We ran DFT (PBEsol) on Zr5In (Cmmm) and found that its lowest optical phonon at the zone centre (negative if imaginary) is 94.88 cm⁻¹.
When Cs4PtO4 (I4/m, #87) is calculated with SevenNet-l3i5 (machine-learned potential), the lowest optical phonon at the zone centre (negative if imaginary) is 46.54 cm⁻¹.
When CaRhP (P213, #198) is calculated with DFT (PBEsol), the lowest optical phonon at the zone centre (negative if imaginary) is 78.35 cm⁻¹.
We ran PET-OMat-S (machine-learned potential) on MnFe2Ni (P-6m2, #187) and found that its lowest optical phonon at the zone centre (negative if imaginary) is 122.4 cm⁻¹.
When Sc5AsSe4 (Immm) is calculated with r2SCAN meta-GGA, the lowest optical phonon at the zone centre (negative if imaginary) is 77.39 cm⁻¹.
When FrLi2As (Pmmn, #59) is calculated with BLYP, the lowest optical phonon at the zone centre (negative if imaginary) is 23.18 cm⁻¹.
We ran SevenNet-l3i5 (machine-learned potential) on PtCuGa4 (P4/mmm) and found that its lowest optical phonon at the zone centre (negative if imaginary) is 47.40 cm⁻¹.
We ran SevenNet-0 (machine-learned potential) on MgNi5P2 (Immm, #71) and found that its lowest optical phonon at the zone centre (negative if imaginary) is 66.60 cm⁻¹.
We ran DFT (PBEsol) on BaHfAu2Ga2 (P-6m2, #187) and found that its lowest optical phonon at the zone centre (negative if imaginary) is 57.82 cm⁻¹.
When TiCu8 (I4/mmm, #139) is calculated with DFT (PBEsol), the lowest optical phonon at the zone centre (negative if imaginary) is 139.2 cm⁻¹.
We ran DFT (PBEsol) on Ga4BNP4 (Cm) and found that its lowest optical phonon at the zone centre (negative if imaginary) is 82.84 cm⁻¹.
We ran SevenNet-l3i5 (machine-learned potential) on La2Rh2Au (P4/mbm, #127) and found that its lowest optical phonon at the zone centre (negative if imaginary) is 49.16 cm⁻¹.
When BaCF (C2/m, #12) is calculated with DFT (PBEsol), the lowest optical phonon at the zone centre (negative if imaginary) is 54.19 cm⁻¹.
We ran DFT (PBEsol) on ordered In0.8Ga0.2P0.8As0.2 (Imm2, #44) and found that its lowest optical phonon at the zone centre (negative if imaginary) is 45.75 cm⁻¹.
When Co4Pt3 (I4/mmm, #139) is calculated with EAM (force field), the lowest optical phonon at the zone centre (negative if imaginary) is 57.52 cm⁻¹.
When RuCo2CuAl4 (I4/mmm) is calculated with PET-OMat-S (machine-learned potential), the lowest optical phonon at the zone centre (negative if imaginary) is 136.7 cm⁻¹.
When KTlCl2 (R3m) is calculated with DFT (PBEsol), the lowest optical phonon at the zone centre (negative if imaginary) is 52.30 cm⁻¹.
When In2AlNP2 (Imm2) is calculated with DFT (PBEsol), the lowest optical phonon at the zone centre (negative if imaginary) is 57.03 cm⁻¹.
When CoNi4Cu5 (C2/m, #12) is calculated with DFT (PBEsol), the lowest optical phonon at the zone centre (negative if imaginary) is 115.0 cm⁻¹.
When Ba2SrMg (P4mm, #99) is calculated with DFT (PBEsol), the lowest optical phonon at the zone centre (negative if imaginary) is 42.84 cm⁻¹.
We ran MACE-MPA-0+D3(BJ) (machine-learned potential) on LiCaAs (P4/nmm, #129) and found that its lowest optical phonon at the zone centre (negative if imaginary) is 100.6 cm⁻¹.
We ran PET-OMat-S (machine-learned potential) on VSnO4 (I41md) and found that its lowest optical phonon at the zone centre (negative if imaginary) is 130.3 cm⁻¹.
When V2Mo3Cr4 (P-3m1, #164) is calculated with PET-OMat-S (machine-learned potential), the lowest optical phonon at the zone centre (negative if imaginary) is 145.5 cm⁻¹.
When CaNi2SiAs (I4mm) is calculated with DFT (PBEsol), the lowest optical phonon at the zone centre (negative if imaginary) is 105.0 cm⁻¹.
When HfTiN2 (P63/mmc) is calculated with DFT (PBEsol), the lowest optical phonon at the zone centre (negative if imaginary) is 75.49 cm⁻¹.
We ran MACE-MPA-0 (machine-learned potential) on Mg4Ag3Sn (R-3m, #166) and found that its lowest optical phonon at the zone centre (negative if imaginary) is 51.96 cm⁻¹.
We ran DFT (PBEsol) on RuRhZnSn (F-43m, #216) and found that its lowest optical phonon at the zone centre (negative if imaginary) is 171.4 cm⁻¹.
We ran PET-OMat-S (machine-learned potential) on BaPd2Au (R-3m) and found that its lowest optical phonon at the zone centre (negative if imaginary) is 38.45 cm⁻¹.
When KNa2VO4 (I-42m) is calculated with DFT (PBEsol), the lowest optical phonon at the zone centre (negative if imaginary) is 103.9 cm⁻¹.
We ran PET-MAD-S 1.6 (machine-learned potential) on Y4N2Te3 (C2/m, #12) and found that its lowest optical phonon at the zone centre (negative if imaginary) is 48.02 cm⁻¹.
We ran PET-MAD-S 1.6 (machine-learned potential) on InSnSb (R3m, #160) and found that its lowest optical phonon at the zone centre (negative if imaginary) is 34.48 cm⁻¹.
When MgTi4InN2 (P-6m2, #187) is calculated with SevenNet-0 (machine-learned potential), the lowest optical phonon at the zone centre (negative if imaginary) is 56.89 cm⁻¹.